{"compound": "amorphous phase of In-Ga-Zn-O with 3:2:1 cation stoichiometry", "system": "Ga atom (neighbours O at 1.84, 1.84 and 1.88 Å; nearest metal Ga at 3.03 Å; 1.98 Å from the defect) with the most spin in its sphere at an O vacancy (charge +1; the missing O was bonded to 2 In, 1 Ga and 1 Zn; nearest metals Ga at 2.0 Å, Zn at 2.5 Å, In at 2.7 Å, In at 3.1 Å and In at 3.6 Å)", "method": "DFT (r2SCAN)", "remark": "not checked against measurements; a learned potential made the glass; it may ionize in a larger cell; this method's Ga and In couplings were 30 to 70% too small in two measured radicals; the isotropic part lacks core polarization; this form is never the stable one in HSE06", "⁶⁹Ga isotropic hyperfine coupling constant [MHz]": 1967, "principal value of A(⁶⁹Ga) with the smallest magnitude [MHz]": 1904, "⁶⁹Ga hyperfine coupling A_yy (intermediate-magnitude principal value) [MHz]": 1908, "largest-magnitude ⁶⁹Ga A-tensor principal component [MHz]": 2088}
{"compound": "Si(001)-(2×1) with spectator H adatoms and a single Ge atom buried directly below the reaction site", "system": "reaction SiHCl3(g) → SiHCl2* + Cl* (dissociative adsorption) at the two atoms of one dimer (bare Si and bare Si), 2.36 nm² slab cell", "method": "transition-state theory on rev-vdW-DF2//r²SCAN+rVV10", "remark": "r2SCAN+rVV10 missed its lab check on barriers", "lg(k/s⁻¹), adsorbed state → TS, at 800 °C": 10.9, "lg(k/s⁻¹), adsorbed state → TS, at 1000 °C": 11.1}
{"compound": "amorphous HfO2/monolayer MoS2 stack", "system": "model's only S atom bonded to three Mo and one Hf in the monolayer MoS2 in a stack", "method": "PBEsol on HSE06+D3(BJ) geometries", "remark": "atoms' shifts narrowly missed their lab check; one small model of the interface", "initial-state S 2p binding-energy shift (relative to the mean line inside the monolayer MoS2) [eV]": 0.30}
{"compound": "a-SiO2 surface, OH coverage 4.1 nm⁻²", "system": "reaction O-SiH2(NEt2)* → O-SiH3* + EtN=CHMe (β-hydride elimination; following O-H* + SiH2(NEt2)2 → O-SiH2(NEt2)* + HNEt2; the grafted Si is bonded to one O of the surface), 1.45 nm² slab cell", "method": "RPBE//r²SCAN+rVV10", "remark": "not checked against measurements; one patch of a glass that a learned potential made", "energy change of reaction, final state = separated products [eV]": 1.04, "reaction energy to the adsorbed products, before desorption [eV]": 0.88, "E_des (product) [eV]": 0.16}
{"compound": "interstitially incorporated Si in amorphous Ti42Si8N50", "system": "geometry-optimized from the largest cavities, site average", "method": "DFT (r2SCAN)", "remark": "not checked against measurements; a learned potential made the glass; the glass settled further at some sites", "solution energy with respect to elemental bulk Si [eV]": 0.44}
{"compound": "pristine surface of amorphous InGaZnO4", "system": "surface Ga atom (bonded to 3 O, and to Co of the adsorbate; 1.9 Å below the adsorbate-free surface's top heavy atom) beside intact adsorbed CoCp(CO)2, θ = 0.86 nm⁻²", "method": "HSE06 ΔSCF on r²SCAN+rVV10 geometries", "remark": "its lab check passed, but had no case like this; one small patch, and a learned potential made the glass; its calibration, in a metal, may not carry over; a bond of the surface opens", "Ga 2p3/2 XPS peak position on a binding-energy scale zeroed at the adsorbate-free surface's vacuum level and calibrated with one measured line [eV]": 1122.65}
{"compound": "amorphous phase of In-Ga-Zn-O with 2:1:2 cation stoichiometry", "system": "Ga atom (bonded to 5 O; to 4 O without the defect; 3.66 Å from the defect) at an O vacancy (charge +2; the missing O was bonded to 2 In, 1 Ga and 1 Zn; nearest metals Zn at 1.9 Å, Ga at 2.0 Å, In at 2.4 Å, In at 2.6 Å and Ga at 3.3 Å)", "method": "HSE06 on r²SCAN geometries", "remark": "such values missed their lab check; a learned potential made the glass", "⁷¹Ga C_Q [MHz]": -20.0}
{"compound": "Cl2 on fluorinated β-Ga2O3(010) (2.9 terminal F and 8.7 bridging F per nm²)", "system": "adsorbed without dissociation, 0.73/nm²", "method": "r²SCAN+rVV10", "remark": "the surface is metastable, as it has a lower form", "net charge of the adsorbed species by Bader partitioning [e]": 0.06, "VL shift upon adsorption [eV]": -0.39}
{"compound": "Zn + NCO dissociation channel of the isolated Zn(NCO) molecule", "method": "r²SCAN-D4//ωB97X-D3(BJ)", "remark": "not checked against measurements", "bond dissociation energy (BDE) at 0 K [eV]": 2.04}
{"compound": "an adlayer of CH2CHCH2 on Mo(110)", "system": "1.12 nm² cell", "method": "rev-vdW-DF2", "remark": "a forced packing, past saturation", "work function at an adsorbate density of 6.2 nm⁻² [eV]": 3.88, "average Bader charge per adsorbate at a coverage of 6.2 nm⁻² [e]": -0.65, "work function at an adsorbate density of 7.1 nm⁻² [eV]": 3.69, "average Bader charge per adsorbate at a coverage of 7.1 nm⁻² [e]": -0.59}
{"compound": "fluorinated (-111) facet of m-HfO2 carrying 18.3 F per nm²", "system": "one impact of a neutral 15 eV Ar atom, incident along the normal, on a line that passes 1.14 Å from F 1.0 Å above the top and 1.30 Å from Hf 0.5 Å below the top, slab at 0 K", "method": "r²SCAN molecular dynamics", "remark": "one trajectory, not a mean", "largest depth attained by Ar along the inward normal from the uppermost host atom (negative above it) [Å]": -0.88, "minimum projectile–F distance along the trajectory [Å]": 1.84, "minimum projectile–Hf distance along the trajectory [Å]": 2.18, "minimum projectile–O distance along the trajectory [Å]": 2.13}
{"compound": "addition channel of the gas-phase MoOF4 + SiH4 reaction leading to MoH(SiH3O)F4", "method": "transition-state theory with Eckart tunneling on CCSD(T)//ωB97X-D3(BJ)", "remark": "not checked against measurements; may be far slower at low pressure; its basis overbinds saddles with such heavy atoms, so the barrier is probably too low", "log₁₀[k_∞(100 °C)/(cm³ molec⁻¹ s⁻¹)]": -33.2, "log₁₀[k_∞(200 °C)/(cm³ molec⁻¹ s⁻¹)]": -28.9, "log₁₀[k_∞(300 °C)/(cm³ molec⁻¹ s⁻¹)]": -26.0, "log₁₀[k_∞(400 °C)/(cm³ molec⁻¹ s⁻¹)]": -24.0}
{"compound": "interstitial O at the coincidence interface of tetragonal WSi2(110) with Ta-terminated WC-type TaN(0001)", "system": "one solute atom per 0.71 nm², matched at 4:9 surface cells, rotated by 0.2°, TaN strained by 3.1% and 2.3%", "method": "RPBE", "remark": "not checked against measurements; an idealized interface, with no sites tried inside the TaN", "ground-state-site segregation energy from an interstitial site in bulk WSi2 (negative if energetically favourable) [eV]": -4.01}
{"compound": "the reaction MoCl3* → MoCl2* + Cl* on Si-terminated tetragonal MoSi2(112)", "method": "harmonic transition-state theory on rev-vdW-DF2", "remark": "this method missed its lab check on barriers", "log10 k_f(200 °C) in s⁻¹": 10.1, "log10 k_f(300 °C) in s⁻¹": 10.5, "log10 k_f(400 °C) in s⁻¹": 10.8, "300 °C reverse rate constant per site at unit coverages, log10(k/s⁻¹)": 6.5}
{"compound": "amorphous phase of In-Ga-Zn-O with 10:1:1 cation stoichiometry", "system": "Zn atom (bonded to 4 O; 3.22 Å from the defect) at an O vacancy (charge 0; the missing O was bonded to 3 In; nearest metals In at 2.0 Å, In at 2.1 Å, In at 2.3 Å, In at 2.9 Å and Zn at 3.2 Å)", "method": "DFT (r2SCAN)", "remark": "not checked against measurements; a learned potential made the glass; it may ionize in a larger cell; with the core hole its sign may differ", "Zn 1s BE shift (initial state only) vs. mean Zn BE of the defect-free film [eV]": -0.05, "change in the atom's initial-state Zn 1s binding energy on introducing the defect [eV]": 0.12}
{"compound": "clean (110) surface of RuAl", "system": "C atom (in C12H13Ru; bonded to 2 H and 2 C; one of 2 alike) of reacted (benzene)(1,3-cyclohexadiene)ruthenium (split into C12H13Ru (on Al and Ru) and H (on Ru)), θ = 1.00 nm⁻²", "method": "r²SCAN ΔSCF on r²SCAN+rVV10 geometries", "remark": "not checked against measurements; other products may be lower", "initial-state part of the C 1s shift (relative to C bonded to 2 H and 2 C in gaseous Ru(C6H6)(chd), after adding the adsorbate-free surface's work function) [eV]": 1.80}